r2SCAN gives ordered Mg$_{0.75}$Zn$_{0.25}$O (Pm-3m) (at 300 K) a phonon frequency below which 50% of the heat is carried of 82 cm-1 and a phonon frequency below which 90% of the heat is carried of 347 cm-1.
r2SCAN+U predicts that SrFeP2O7 (P21/c) (at 300 K) has a phonon frequency below which 50% of the heat is carried of 54 cm-1 and a phonon frequency below which 90% of the heat is carried of 143 cm-1.